First-principles data

KO6RbW2 in Fm-3m
functional: r2SCAN
volume per atom: 12.3 Å³ per atom

CdO2S2Zn3 in Amm2
functional: LDA
volume per atom: 16.7 Å³ per atom